Relaxed structures from a DFT study of the reaction O-H* + Hf(NEtMe)4 → O-Hf(NEtMe)3* + HNEtMe (first ligand exchange) on amorphous Ta2O5 with 4.7 OH per nm²

They can include metastable forms, forms that only their symmetry keeps from distorting, and reference structures, such as a clean host or a free molecule. Many lattices were held, and may come from another functional. Learned potentials proposed many of the starting structures, and made any amorphous part.

A slab (12 C, 44 H, 1 Hf, 4 N, 66 O and 24 Ta atoms), relaxed in r2SCAN+rVV10 with the first 49 atoms held:
151
Lattice="11.1278 0 0 -0.443 11.4116 0 0 0 30" pbc="T T F"
H 3.724 9.519 6
H 2.882 7.387 6.176
O 2.842 9.295 6.318
O 2.924 6.495 6.567
H 0.595 9.244 6.573
H 1.854 0.684 7.546
O 0.745 9.534 7.479
H 6.773 5.905 7.679
O 9.882 7.999 7.74
O 7.698 6.181 7.752
O 4.599 10.291 7.785
O 2.536 0.328 8.125
O 4.84 5.154 8.054
Ta 2.679 9.712 8.248
Ta 3.183 6.081 8.387
O 7.596 0.341 8.471
O 9.711 10.951 8.577
H 5.228 4.593 8.747
O 1.61 5.16 8.701
O 10.525 2.332 8.774
O 10.202 5.142 8.752
Ta 9.133 6.652 8.841
O 3.209 7.957 8.753
Ta 5.841 0.005 9.033
O 1.934 2.64 8.963
Ta 10.502 9.309 9.037
O 4.866 1.625 9.154
Ta 9.224 1.087 9.33
Ta 0.371 3.85 9.551
O 7.918 2.576 9.663
O 1.227 9.525 9.707
Ta 3.028 1.444 9.814
O 8.508 8.423 9.819
O 3.427 10.754 9.916
O -0.254 7.551 10.129
O 3.652 5.793 10.381
O 8.093 5.995 10.474
O 5.946 4.169 10.618
O 5.814 10.594 10.649
Ta 7.89 4.029 10.814
O 9.86 3.814 10.904
O 9.649 0.663 11.041
O 5.704 8.032 10.97
O 10.435 9.963 11.014
O 1.763 1.004 11.234
O 3.557 2.826 11.165
O 1.224 3.877 11.188
Ta 7.494 7.897 11.373
O 2.809 8.551 11.393
Ta 4.323 4.61 11.562
Ta 0.789 8.404 11.571
Ta 4.362 9.528 11.561
Ta -0.224 11.397 12.226
O -0.042 2.026 12.548
O 1.237 6.808 12.489
O 7.684 9.425 12.453
O 3.763 11.162 12.524
O 7.992 3.483 12.589
Ta 1.945 2.713 12.701
O 10.149 8.089 12.676
O 0.979 9.977 12.739
O 5.366 5.476 12.92
Ta 10.004 3.56 13.006
O 2.917 4.584 12.977
O 9.946 5.406 12.954
O 7.656 6.815 12.984
O 4.869 9.001 13.336
O 3.578 2.252 13.653
O 9.671 11.107 13.695
O 1.606 0.868 13.79
O 0.786 3.902 13.841
Ta 9.595 6.985 14.039
Ta 3.449 0.36 14.088
Ta 1.698 5.759 14.109
Ta 8.158 10.147 14.161
O 3.048 7.158 14.285
O 6.617 11.234 14.268
Ta 6.463 5.938 14.373
O 9.447 3.143 14.774
O 0.07 6.605 14.898
O 8.593 8.467 14.939
Ta 4.05 8.527 15.001
O 2.887 10.018 14.982
O 8.319 5.67 15.091
O 5.652 7.267 15.324
O 4.737 0.764 15.515
O 6.219 4.419 15.46
Ta 8.055 3.787 15.934
O 2.171 5.345 15.877
H 1.074 8.724 15.934
Ta 6.481 0.348 16.084
O 7.27 2.024 16.191
H 0.658 3.507 16.229
O 5.336 9.665 16.229
O 7.952 10.742 16.18
H 10.529 8.875 16.418
H 6.065 9.084 16.485
H 3.375 3.382 16.722
H 4.526 5.349 16.797
C 0.429 8.81 16.809
O 3.33 7.804 16.892
H 8.389 10.349 16.942
H 0.576 10.968 16.883
H 5.005 3.055 17.332
C 0.584 3.218 17.275
H 10.804 2.624 17.422
H 1.453 2.616 17.536
O 8.675 4.192 17.521
C 0.766 10.109 17.537
C 4.059 3.557 17.552
N 0.543 7.617 17.642
H 3.608 8.41 17.59
N 4.254 5.013 17.722
Hf 2.076 6.258 17.727
H 10.837 4.933 17.762
H 6.015 7.139 17.771
H 9.616 7.096 17.811
H 1.823 10.133 17.822
O 6.343 0.18 18.004
N 0.535 4.439 18.122
H 6.288 4.684 18.184
C 10.464 7.433 18.433
H 0.168 10.24 18.446
H 5.578 10.8 18.44
H 3.648 3.131 18.471
C 5.433 5.235 18.594
C 5.803 6.695 18.749
H 10.154 8.364 18.935
H 10.609 6.694 19.226
H 4.999 7.258 19.23
H 6.705 6.779 19.36
H 10.193 3.847 19.512
C 0.136 4.079 19.523
H 0.647 1.964 19.624
H 5.221 4.787 19.567
N 2.394 6.561 19.771
H 1.246 8.303 19.87
H 3.57 9.119 19.904
H 1.989 3.046 20.017
C 0.909 2.909 20.102
H 0.293 4.967 20.141
H 3.269 4.699 20.198
C 1.973 7.768 20.483
C 3.014 5.635 20.696
C 3.112 8.729 20.821
H 3.94 6.023 21.15
H 0.672 2.82 21.165
H 1.463 7.483 21.421
H 3.897 8.253 21.413
H 2.736 9.585 21.389
H 2.332 5.387 21.528

A slab (12 C, 44 H, 1 Hf, 4 N, 66 O and 24 Ta atoms), relaxed in r2SCAN+rVV10 with the first 49 atoms held:
151
Lattice="11.1278 0 0 -0.443 11.4116 0 0 0 30" pbc="T T F"
H 3.724 9.519 6
H 2.882 7.387 6.176
O 2.842 9.295 6.318
O 2.924 6.495 6.567
H 0.595 9.244 6.573
H 1.854 0.684 7.546
O 0.745 9.534 7.479
H 6.773 5.905 7.679
O 9.882 7.999 7.74
O 7.698 6.181 7.752
O 4.599 10.291 7.785
O 2.536 0.328 8.125
O 4.84 5.154 8.054
Ta 2.679 9.712 8.248
Ta 3.183 6.081 8.387
O 7.596 0.341 8.471
O 9.711 10.951 8.577
H 5.228 4.593 8.747
O 1.61 5.16 8.701
O 10.525 2.332 8.774
O 10.202 5.142 8.752
Ta 9.133 6.652 8.841
O 3.209 7.957 8.753
Ta 5.841 0.005 9.033
O 1.934 2.64 8.963
Ta 10.502 9.309 9.037
O 4.866 1.625 9.154
Ta 9.224 1.087 9.33
Ta 0.371 3.85 9.551
O 7.918 2.576 9.663
O 1.227 9.525 9.707
Ta 3.028 1.444 9.814
O 8.508 8.423 9.819
O 3.427 10.754 9.916
O -0.254 7.551 10.129
O 3.652 5.793 10.381
O 8.093 5.995 10.474
O 5.946 4.169 10.618
O 5.814 10.594 10.649
Ta 7.89 4.029 10.814
O 9.86 3.814 10.904
O 9.649 0.663 11.041
O 5.704 8.032 10.97
O 10.435 9.963 11.014
O 1.763 1.004 11.234
O 3.557 2.826 11.165
O 1.224 3.877 11.188
Ta 7.494 7.897 11.373
O 2.809 8.551 11.393
Ta 4.326 4.614 11.557
Ta 0.796 8.435 11.557
Ta 4.372 9.525 11.569
Ta -0.241 11.406 12.246
O 1.249 6.774 12.436
O -0.027 2.031 12.547
O 7.715 9.381 12.482
O 3.793 11.156 12.524
O 8.01 3.523 12.594
Ta 1.967 2.699 12.705
O 10.219 8.082 12.728
O 0.983 9.989 12.728
O 5.376 5.535 12.863
Ta 10.044 3.587 12.977
O 2.924 4.58 12.962
O 9.995 5.423 12.996
O 7.715 6.799 12.99
O 4.882 8.972 13.326
O 3.599 2.242 13.635
O 9.639 11.134 13.69
O 1.62 0.871 13.794
O 0.805 3.903 13.857
Ta 1.703 5.804 14.028
Ta 3.475 0.351 14.092
Ta 9.623 7.013 14.096
Ta 8.13 10.158 14.207
Ta 6.509 5.911 14.315
O 3.061 7.107 14.294
O 6.601 11.169 14.274
O 9.419 3.113 14.736
O 0.132 6.647 14.93
O 2.872 9.971 14.918
Ta 4.08 8.514 15.012
O 8.633 8.458 14.987
O 8.335 5.624 15.144
O 6.263 4.239 15.215
O 5.666 7.195 15.262
O 4.705 0.722 15.54
Ta 7.987 3.667 15.829
O 2.312 5.293 15.862
O 7.332 1.964 16.178
O 7.918 10.712 16.247
Ta 6.416 0.241 16.253
O 5.293 9.598 16.268
H 1.81 4.635 16.354
H 2.894 6.963 16.68
O 3.388 7.8 16.834
H 5.579 9.012 17.029
H 8.257 10.163 16.962
H 2.404 10.348 17.133
H 4.661 5.642 17.162
H 0.692 6.641 17.414
H 1.098 8.341 17.41
H 6.947 6.597 17.481
O 8.504 4.139 17.597
H 9.852 8.078 17.765
H 2.745 0.52 17.923
O 6.141 0.208 18.014
C 5.17 5.532 18.119
C 0.78 7.525 18.068
C 2.292 10.85 18.095
H 5.591 4.524 18.153
H 8.406 3.526 18.333
C 6.253 6.577 18.336
H 7.585 8.846 18.354
H 1.337 10.565 18.545
N 5.708 7.909 18.59
C 10.521 7.864 18.606
H 4.283 10.866 18.593
H 4.415 5.577 18.923
Hf 3.656 8.233 18.97
N 3.398 10.471 19.008
N 1.804 7.299 19.091
C 6.762 8.782 19.088
H 1.28 5.253 19.227
H 6.869 6.278 19.204
H 10.076 7.037 19.164
H 10.553 8.742 19.263
H 6.401 9.798 19.259
C 1.485 6.122 19.877
H 7.224 8.403 20.014
H 3.381 0.797 20.094
C 3.238 11.176 20.314
H 2.318 5.862 20.533
H 0.595 6.262 20.509
H 5.756 0.271 20.587
H 2.412 10.704 20.855
H 5.929 7.304 20.993
N 3.928 7.865 20.982
C 4.513 11.174 21.131
H 4.668 5.187 21.307
H 1.96 8.496 21.396
H 4.831 10.154 21.357
C 5.074 7.288 21.67
C 2.849 8.135 21.921
H 4.786 0.289 22.073
C 4.875 5.851 22.151
H 2.541 7.246 22.489
H 5.343 7.92 22.536
H 5.782 5.493 22.647
H 3.154 8.898 22.657
H 4.054 5.76 22.866

A slab (12 C, 44 H, 1 Hf, 4 N, 66 O and 24 Ta atoms), relaxed in r2SCAN+rVV10 with the first 49 atoms held:
151
Lattice="11.1278 0 0 -0.443 11.4116 0 0 0 30" pbc="T T F"
H 3.724 9.519 6
H 2.882 7.387 6.176
O 2.842 9.295 6.318
O 2.924 6.495 6.567
H 0.595 9.244 6.573
H 1.854 0.684 7.546
O 0.745 9.534 7.479
H 6.773 5.905 7.679
O 9.882 7.999 7.74
O 7.698 6.181 7.752
O 4.599 10.292 7.785
O 2.536 0.328 8.125
O 4.84 5.154 8.054
Ta 2.679 9.712 8.248
Ta 3.183 6.081 8.387
O 7.596 0.341 8.471
O 9.711 10.951 8.577
H 5.228 4.592 8.747
O 1.61 5.16 8.701
O 10.525 2.332 8.774
O 10.202 5.142 8.752
Ta 9.133 6.652 8.841
O 3.209 7.957 8.753
Ta 5.841 0.005 9.033
O 1.934 2.64 8.963
Ta 10.502 9.309 9.037
O 4.866 1.625 9.154
Ta 9.224 1.087 9.33
Ta 0.372 3.85 9.551
O 7.918 2.576 9.663
O 1.227 9.526 9.707
Ta 3.028 1.444 9.814
O 8.508 8.423 9.819
O 3.427 10.754 9.916
O -0.254 7.551 10.128
O 3.652 5.792 10.381
O 8.093 5.994 10.474
O 5.946 4.169 10.618
O 5.814 10.594 10.649
Ta 7.89 4.029 10.814
O 9.86 3.814 10.904
O 9.649 0.663 11.041
O 5.704 8.032 10.97
O 10.435 9.963 11.014
O 1.763 1.004 11.234
O 3.557 2.826 11.165
O 1.224 3.877 11.188
Ta 7.494 7.897 11.373
O 2.809 8.551 11.393
Ta 4.323 4.61 11.557
Ta 0.796 8.43 11.559
Ta 4.369 9.531 11.568
Ta -0.232 11.401 12.243
O 1.248 6.776 12.444
O 7.71 9.383 12.483
O 3.812 11.173 12.523
O -0.022 2.027 12.558
O 8.009 3.523 12.593
Ta 1.969 2.704 12.711
O 10.214 8.079 12.725
O 0.98 9.984 12.731
O 5.382 5.499 12.879
Ta 10.042 3.582 12.972
O 2.913 4.593 12.955
O 10 5.418 13.008
O 7.709 6.797 12.994
O 4.875 8.976 13.322
O 3.614 2.274 13.642
O 9.652 11.133 13.691
O 1.653 0.877 13.794
O 0.803 3.897 13.867
Ta 1.694 5.801 14.042
Ta 3.517 0.383 14.099
Ta 9.622 7.015 14.1
Ta 8.139 10.164 14.203
Ta 6.512 5.901 14.323
O 3.029 7.123 14.329
O 6.627 11.202 14.284
O 9.396 3.1 14.726
O 2.887 9.998 14.901
O 0.126 6.647 14.951
Ta 4.074 8.527 15.01
O 8.638 8.464 14.987
O 8.344 5.641 15.158
O 5.642 7.183 15.243
O 6.289 4.239 15.258
O 4.739 0.741 15.557
O 2.332 5.256 15.848
Ta 8.012 3.665 15.863
O 5.336 9.595 16.213
O 7.949 10.72 16.245
Ta 6.455 0.25 16.272
O 7.356 1.98 16.304
H 1.921 4.502 16.282
H 2.893 7.05 16.745
O 3.359 7.902 16.868
H 5.595 9.048 16.997
H 2.172 10.161 17.021
H 8.293 10.179 16.962
H 5.09 6.134 17.496
H 6.81 6.481 17.532
H 0.987 8.002 17.541
H 2.386 0.408 17.606
O 8.661 4.188 17.57
H 8.966 5.089 17.725
H 0.761 6.268 17.728
C 2.04 10.772 17.914
O 6.156 0.065 18.014
C 5.901 6.461 18.157
C 0.866 7.212 18.287
H 7.572 8.553 18.373
H 1.123 10.474 18.429
H 4.058 10.973 18.38
N 5.611 7.824 18.61
H 6.256 4.442 18.849
H -0.086 7.405 18.805
N 3.189 10.61 18.837
Hf 3.653 8.384 19.026
C 6.784 8.495 19.147
N 1.987 7.183 19.216
C 6.068 5.433 19.273
H 6.542 9.521 19.443
H 2.009 5.099 19.524
H 3.081 1.054 19.647
H 5.161 5.374 19.883
H 6.909 5.665 19.933
C 3.43 0.083 20.024
H 7.234 7.982 20.009
C 1.91 6.033 20.11
H 5.467 0.746 20.255
H 10.884 5.71 20.319
H 2.172 11.073 20.62
C 4.683 0.274 20.85
H 2.771 6.069 20.786
C 0.627 5.943 20.936
N 3.977 8.318 21.059
H 5.75 7.245 21.203
H 4.613 10.728 21.216
H 1.969 8.924 21.281
H 0.433 6.883 21.46
H 4.456 0.911 21.709
H 0.718 5.149 21.683
C 5.045 7.746 21.866
C 2.845 8.687 21.896
H 6.319 9.485 22.126
H 4.618 6.96 22.516
H 3.05 9.561 22.532
H 2.553 7.857 22.56
C 5.805 8.741 22.74
H 6.557 8.217 23.337
H 5.144 9.269 23.432

A slab (9 C, 35 H, 1 Hf, 3 N, 66 O and 24 Ta atoms), relaxed in r2SCAN+rVV10 with the first 49 atoms held:
138
Lattice="11.1278 0 0 -0.443 11.4116 0 0 0 30" pbc="T T F"
H 3.724 9.519 6
H 2.882 7.387 6.176
O 2.842 9.295 6.318
O 2.924 6.495 6.567
H 0.595 9.244 6.573
H 1.854 0.684 7.546
O 0.745 9.534 7.479
H 6.773 5.905 7.679
O 9.882 7.999 7.74
O 7.698 6.181 7.752
O 4.599 10.291 7.785
O 2.536 0.328 8.125
O 4.84 5.154 8.054
Ta 2.679 9.712 8.248
Ta 3.183 6.081 8.387
O 7.596 0.341 8.471
O 9.711 10.951 8.577
H 5.228 4.593 8.747
O 1.61 5.16 8.701
O 10.525 2.332 8.774
O 10.202 5.142 8.752
Ta 9.133 6.652 8.841
O 3.209 7.957 8.753
Ta 5.841 0.005 9.033
O 1.934 2.64 8.963
Ta 10.502 9.309 9.037
O 4.866 1.625 9.154
Ta 9.224 1.087 9.33
Ta 0.371 3.85 9.551
O 7.918 2.576 9.663
O 1.227 9.525 9.707
Ta 3.028 1.444 9.814
O 8.508 8.423 9.819
O 3.427 10.754 9.916
O -0.254 7.551 10.129
O 3.652 5.793 10.381
O 8.093 5.995 10.474
O 5.946 4.169 10.618
O 5.814 10.594 10.649
Ta 7.89 4.029 10.814
O 9.86 3.814 10.904
O 9.649 0.663 11.041
O 5.704 8.032 10.97
O 10.435 9.963 11.014
O 1.763 1.004 11.234
O 3.557 2.826 11.165
O 1.224 3.877 11.188
Ta 7.494 7.897 11.373
O 2.809 8.551 11.393
Ta 0.816 8.455 11.53
Ta 4.333 4.614 11.555
Ta 4.386 9.511 11.623
Ta 0.226 0.004 12.223
O 1.216 6.75 12.366
O 7.705 9.411 12.468
O 3.758 11.201 12.512
O -0.042 2.034 12.553
O 8.013 3.513 12.59
Ta 1.959 2.703 12.717
O 10.214 8.101 12.711
O 0.996 9.992 12.723
O 5.379 5.524 12.884
Ta 10.043 3.597 12.974
O 2.927 4.579 12.959
O 9.973 5.437 13
O 7.704 6.826 13.005
O 4.839 8.991 13.34
O 3.559 2.259 13.691
O 9.689 11.117 13.694
O 1.603 0.865 13.769
O 0.798 3.921 13.848
Ta 1.729 5.852 13.948
Ta 3.449 0.334 14.088
Ta 9.647 7.033 14.084
O 3.091 7.092 14.193
Ta 8.18 10.165 14.167
Ta 6.494 5.95 14.336
O 6.69 11.311 14.251
O 9.404 3.156 14.746
O 0.164 6.695 14.899
O 8.65 8.492 14.975
O 2.869 10.02 14.987
O 6.291 4.282 15.248
O 8.341 5.675 15.168
Ta 3.987 8.488 15.166
O 5.661 7.228 15.302
O 4.79 0.746 15.472
Ta 8.027 3.75 15.874
O 2.224 5.266 15.864
Ta 6.502 0.325 16.086
H 1.58 4.597 16.138
O 5.427 9.675 16.109
O 7.336 2.024 16.247
O 7.984 10.757 16.182
H 6.077 9.081 16.506
O 3.332 7.796 16.745
H 4.873 3.071 16.93
H 3.133 3.27 16.899
H 8.388 10.317 16.936
H 0.681 8.078 17.223
H 10.319 6.124 17.383
C 4.005 3.32 17.555
O 8.624 4.15 17.605
H 0.138 3.748 17.763
H 9.085 4.938 17.923
Hf 2.831 6.183 17.887
O 6.313 0.126 17.978
H 10.301 8.495 18.031
N 4.146 4.641 18.148
H 6.243 4.717 18.066
C 0.089 7.905 18.13
H 3.897 2.528 18.311
C -0.244 6.429 18.293
N 0.929 5.61 18.46
H 5.473 10.818 18.477
H 4.091 9.068 18.61
C 0.615 4.212 18.651
C 5.432 4.8 18.812
H 1.52 3.639 18.877
H 0.654 8.277 18.989
H 5.483 5.817 19.216
H 10.2 6.304 19.159
H 5.809 2.777 19.545
H -0.086 4.058 19.489
N 3.404 7.323 19.504
C 3.99 8.636 19.611
C 5.711 3.796 19.927
H 4.989 8.601 20.085
H 3.384 9.335 20.209
H 6.649 4.048 20.43
H 3.046 5.601 20.628
H 4.908 3.813 20.67
C 3.23 6.672 20.796
H 1.136 7.091 21.107
H 4.173 6.724 21.371
C 2.084 7.229 21.636
H 2.212 8.295 21.84
H 2.018 6.712 22.598

A slab (9 C, 35 H, 1 Hf, 3 N, 66 O and 24 Ta atoms), relaxed in r2SCAN+rVV10 with the first 49 atoms held:
138
Lattice="11.1278 0 0 -0.443 11.4116 0 0 0 30" pbc="T T F"
H 3.724 9.519 6
H 2.882 7.387 6.176
O 2.842 9.295 6.318
O 2.924 6.495 6.567
H 0.595 9.244 6.573
H 1.854 0.684 7.546
O 0.745 9.534 7.479
H 6.773 5.905 7.679
O 9.882 7.999 7.74
O 7.698 6.181 7.752
O 4.599 10.291 7.785
O 2.536 0.328 8.125
O 4.84 5.154 8.054
Ta 2.679 9.712 8.248
Ta 3.183 6.081 8.387
O 7.596 0.341 8.471
O 9.711 10.951 8.577
H 5.228 4.593 8.747
O 1.61 5.16 8.701
O 10.525 2.332 8.774
O 10.202 5.142 8.752
Ta 9.133 6.652 8.841
O 3.209 7.957 8.753
Ta 5.841 0.005 9.033
O 1.934 2.64 8.963
Ta 10.502 9.309 9.037
O 4.866 1.625 9.154
Ta 9.224 1.087 9.33
Ta 0.371 3.85 9.551
O 7.918 2.576 9.663
O 1.227 9.525 9.707
Ta 3.028 1.444 9.814
O 8.508 8.423 9.819
O 3.427 10.754 9.916
O -0.254 7.551 10.129
O 3.652 5.793 10.381
O 8.093 5.995 10.474
O 5.946 4.169 10.618
O 5.814 10.594 10.649
Ta 7.89 4.029 10.814
O 9.86 3.814 10.904
O 9.649 0.663 11.041
O 5.704 8.032 10.97
O 10.435 9.963 11.014
O 1.763 1.004 11.234
O 3.557 2.826 11.165
O 1.224 3.877 11.188
Ta 7.494 7.897 11.373
O 2.809 8.551 11.393
Ta 0.816 8.454 11.531
Ta 4.332 4.612 11.554
Ta 4.385 9.514 11.62
Ta 0.226 0.004 12.223
O 1.218 6.751 12.371
O 7.705 9.409 12.47
O 3.758 11.206 12.508
O -0.043 2.034 12.554
O 8.011 3.512 12.59
Ta 1.957 2.706 12.719
O 10.214 8.101 12.71
O 0.996 9.992 12.723
O 5.381 5.512 12.887
Ta 10.041 3.597 12.976
O 2.927 4.582 12.96
O 9.969 5.436 12.995
O 7.703 6.823 13.004
O 4.843 9.003 13.337
O 3.559 2.264 13.69
O 9.69 11.115 13.694
O 1.605 0.867 13.768
O 0.797 3.924 13.849
Ta 1.734 5.854 13.953
Ta 3.452 0.34 14.085
Ta 9.644 7.031 14.08
O 3.095 7.098 14.19
Ta 8.18 10.164 14.169
Ta 6.493 5.946 14.337
O 6.693 11.312 14.252
O 9.401 3.157 14.747
O 0.161 6.686 14.895
O 8.653 8.491 14.976
O 2.87 10.026 14.983
O 8.341 5.673 15.166
Ta 3.991 8.496 15.158
O 6.283 4.292 15.278
O 5.666 7.24 15.282
O 4.793 0.751 15.471
Ta 8.024 3.75 15.878
O 2.228 5.296 15.879
Ta 6.503 0.325 16.086
O 5.429 9.679 16.108
H 1.553 4.676 16.19
O 7.987 10.758 16.183
O 7.336 2.024 16.25
H 6.057 9.085 16.538
O 3.35 7.812 16.745
H 8.385 10.314 16.937
H 4.687 3.065 16.991
H 0.743 7.972 17.132
H 2.975 3.342 17.283
H 10.379 5.999 17.356
O 8.619 4.146 17.61
C 3.965 3.41 17.744
H 6.464 6.383 17.715
H 10.309 8.386 17.818
H 9.065 4.942 17.929
Hf 2.857 6.215 17.906
O 6.314 0.121 17.978
C 0.106 7.835 18.014
H 0.141 3.632 18.141
N 4.264 4.767 18.183
C -0.203 6.364 18.256
H 6.191 4.017 18.468
N 0.976 5.569 18.497
H 5.467 10.819 18.48
H 3.983 2.696 18.584
H 3.825 9.225 18.582
C 6.266 6.14 18.766
C 0.66 4.222 18.92
C 5.543 4.806 18.879
H 0.606 8.279 18.878
H 10.229 6.282 19.117
H 1.568 3.678 19.197
H 5.662 6.945 19.191
H 7.219 6.1 19.302
N 3.291 7.44 19.504
C 3.71 8.815 19.591
H -0.003 4.221 19.803
H 5.416 4.55 19.946
H 4.675 8.916 20.128
H 2.991 9.457 20.124
H 3.063 5.723 20.671
C 3.122 6.814 20.809
H 0.984 7.022 21.005
H 4.025 6.986 21.424
C 1.883 7.269 21.575
H 1.894 8.347 21.755
H 1.821 6.771 22.547

A slab (9 C, 35 H, 1 Hf, 3 N, 66 O and 24 Ta atoms), relaxed in r2SCAN+rVV10 with the first 49 atoms held:
138
Lattice="11.1278 0 0 -0.443 11.4116 0 0 0 30" pbc="T T F"
H 3.724 9.519 6
H 2.882 7.387 6.176
O 2.842 9.295 6.318
O 2.924 6.495 6.567
H 0.595 9.244 6.573
H 1.854 0.684 7.546
O 0.745 9.534 7.479
H 6.773 5.905 7.679
O 9.882 7.999 7.74
O 7.698 6.181 7.752
O 4.599 10.291 7.785
O 2.536 0.328 8.125
O 4.84 5.154 8.054
Ta 2.679 9.712 8.248
Ta 3.183 6.081 8.387
O 7.596 0.341 8.471
O 9.711 10.951 8.577
H 5.228 4.593 8.747
O 1.61 5.16 8.701
O 10.525 2.332 8.774
O 10.202 5.142 8.752
Ta 9.133 6.652 8.841
O 3.209 7.957 8.753
Ta 5.841 0.005 9.033
O 1.934 2.64 8.963
Ta 10.502 9.309 9.037
O 4.866 1.625 9.154
Ta 9.224 1.087 9.33
Ta 0.371 3.85 9.551
O 7.918 2.576 9.663
O 1.227 9.525 9.707
Ta 3.028 1.444 9.814
O 8.508 8.423 9.819
O 3.427 10.754 9.916
O -0.254 7.551 10.129
O 3.652 5.793 10.381
O 8.093 5.995 10.474
O 5.946 4.169 10.618
O 5.814 10.594 10.649
Ta 7.89 4.029 10.814
O 9.86 3.814 10.904
O 9.649 0.663 11.041
O 5.704 8.032 10.97
O 10.435 9.963 11.014
O 1.763 1.004 11.234
O 3.557 2.826 11.165
O 1.224 3.877 11.188
Ta 7.494 7.897 11.373
O 2.809 8.551 11.393
Ta 0.815 8.453 11.531
Ta 4.331 4.612 11.554
Ta 4.385 9.514 11.619
Ta 0.226 0.003 12.224
O 1.217 6.751 12.371
O 7.705 9.409 12.47
O 3.757 11.205 12.508
O -0.043 2.034 12.555
O 8.011 3.514 12.591
Ta 1.957 2.705 12.718
O 10.213 8.101 12.71
O 0.995 9.992 12.723
O 5.381 5.516 12.885
Ta 10.041 3.596 12.977
O 2.927 4.582 12.959
O 9.973 5.436 12.999
O 7.705 6.823 13.003
O 4.841 9.003 13.337
O 3.559 2.263 13.691
O 9.689 11.115 13.694
O 1.604 0.866 13.768
O 0.799 3.922 13.851
Ta 1.733 5.854 13.954
Ta 3.451 0.338 14.085
Ta 9.647 7.032 14.082
O 3.094 7.099 14.186
Ta 8.179 10.163 14.17
Ta 6.494 5.948 14.334
O 6.69 11.31 14.253
O 9.402 3.158 14.749
O 0.164 6.693 14.897
O 8.653 8.49 14.977
O 2.87 10.024 14.984
O 8.34 5.673 15.164
Ta 3.991 8.494 15.156
O 6.281 4.29 15.271
O 5.667 7.242 15.281
O 4.792 0.751 15.472
Ta 8.019 3.749 15.876
O 2.238 5.285 15.873
Ta 6.501 0.324 16.088
O 5.424 9.678 16.111
H 1.598 4.614 16.151
O 7.984 10.757 16.184
O 7.335 2.023 16.251
H 6.055 9.085 16.54
O 3.346 7.799 16.74
H 8.383 10.313 16.938
H 4.683 3.095 16.988
H 0.686 8.062 17.21
H 2.967 3.333 17.283
H 10.341 6.063 17.303
O 8.598 4.16 17.609
C 3.955 3.418 17.745
H 6.387 6.452 17.721
H 0.161 3.682 17.848
H 9.038 4.964 17.918
Hf 2.817 6.227 17.914
H 10.236 8.426 17.896
O 6.308 0.12 17.979
C 0.035 7.873 18.073
N 4.227 4.777 18.197
C 10.865 6.389 18.228
H 6.179 4.071 18.409
N 0.919 5.592 18.45
H 3.71 9.238 18.508
H 5.447 10.821 18.474
H 3.987 2.696 18.578
C 0.603 4.206 18.719
C 6.208 6.183 18.769
C 5.522 4.829 18.862
H 1.497 3.652 19.02
H 0.521 8.271 18.967
H 10.157 6.255 19.073
H 5.591 6.963 19.22
H 7.17 6.158 19.294
H -0.129 4.108 19.538
N 3.167 7.492 19.513
C 3.627 8.861 19.531
H 5.431 4.533 19.922
H 4.61 8.984 20.023
H 2.926 9.515 20.077
H 2.296 6.052 20.743
C 2.784 7.03 20.841
H 2.02 7.71 21.266
H 4.696 6.211 21.456
C 3.94 6.907 21.831
H 4.424 7.869 22.014
H 3.579 6.533 22.794
